HSE06 run on C17H11Br2NO2 [P-1, #2] finished: computed band gap = 1.9 eV
r2SCAN run on La2W2C3 (lanthanum tungsten carbide) [P21/c, #14] finished: average net Bader charge per La atom = 1.42 e, average net Bader charge per W atom = 1.11 e, average net Bader charge per C atom = -1.69 e